monoclinic ordered Ga0.5Al0.5NO4 [C2, monoclinic], (001) in-plane biaxial strain of +0.8%; PBE; computed minimum direct energy gap 4.198 eV
rhombohedral AlBN2 [R3m, rhombohedral]; HSE03; computed minimum direct energy gap 5.061 eV